Calculated properties

[r²SCAN] TiCoSi (Pnma): largest atom-resolved magnetic moment = 0.67 Bohr magnetons, spontaneous magnetization = 0.25 T, absolute DOS spin polarization at EF = 16 %, energetic preference for ferromagnetism over the lowest-lying alternative ordering = 14 meV per magnetic atom
[HSE] Sr11PdTa8O32 (P2): computed band gap = 3.32 eV
[r²SCAN] La₂NaS₃(0001) (P3̄m1): E_vac − EF = 1.65 eV
[r²SCAN] CrSbSnV (P3m1): volume = 21.3 Å³ per atom
[r²SCAN] Al₄N₅Y (P6₃mc): volume = 11.5 Å³ per atom
[r²SCAN] Sc₅Se₄Te₄ (P1̄): shear elastic modulus = 19 GPa, modulus of elasticity = 48 GPa
[r²SCAN] pyrochlore O₇Ti₂Y₂: elongation of the crystal's equilibrium form = 1, flatness of the equilibrium crystal shape = 1, weighted surface energy γ̄ (Wulff shape) = 1.31 J m⁻², formation energy at a particle size of 5 nm = -3.524 eV per atom, equilibrium crystal shape (ECS) sphericity Ψ = 0.94
[r²SCAN] O₄₉W₁₆ (P1): shear elastic modulus = 53 GPa, modulus of elasticity = 113 GPa
[r²SCAN] GaGdHf₃N₃Y (C2/m): volume = 15.8 Å³ per atom
[r²SCAN] Mg₄MnN₆Nb (C2): shear elastic modulus = 127 GPa, modulus of elasticity = 310 GPa
[r²SCAN] MgAl6SiAs8 (P-421m): formation energy per atom = -0.57 eV per atom
[r²SCAN+rVV10] CsGa₃Te₃Zr₃ (Immm): volume = 27.2 Å³ per atom
[r²SCAN+rVV10] CdIn₂S₆Se₂Sn₂ (Imm2): volume = 23.9 Å³ per atom
[r²SCAN] Ca₂CoSi (P4/nmm): weighted surface energy γ̄ (Wulff shape) = 0.72 J m⁻², surface area fraction of the dominant form on the equilibrium crystal shape = 46 %, flatness of the equilibrium crystal shape = 1.87, elongation of the crystal's equilibrium form = 1, equilibrium crystal shape (ECS) sphericity Ψ = 0.85, formation energy at a particle size of 5 nm = -0.194 eV per atom
[RPBE] GaPd₂Y(101) (Pnma): RPBE adsorption energy of O = -0.83 eV
[r²SCAN] CoScCrO4 (P4122), (210) surface (remark: may be polar): surface energy σ = 1.70 J m⁻²
[RPBE] AsCu₂₄S₂Se₉(001) (P1), slab: large (remark: relaxed again to a volume 9% larger than its try's): RPBE adsorption energy of H = 0.67 eV, ΔE_ads(CO) at the RPBE level = -0.42 eV, relative adsorption energy Ead(H) − Ead(CO) at the RPBE level = 1.09 eV
[r²SCAN+rVV10] AsCuTe(201) (Pnma) (remark: perhaps lowered by a distortion): surface energy σ = 0.52 J m⁻²
[RPBE] Ni₂Pt₇(21̄1̄1) (P3̄1m): E_vac − EF = 5.34 eV
[HSE] AgKO₁₄Sc₂V₄ (P2₁): computed band gap = 4.39 eV
[r²SCAN+rVV10] S₃₅Sc₂₉ (R3̄): formation energy per atom = -2.16 eV per atom
[r²SCAN+rVV10] Mo7N13 (R3m): volume = 9.4 Å³ per atom
[HSE] K₁₆Mo₇O₂₉ (Pm): computed band gap = 3.02 eV
[r²SCANh] GeLi₄Mg₂Se₂ (P3̄m1): net spin moment = 0.00 μB per atom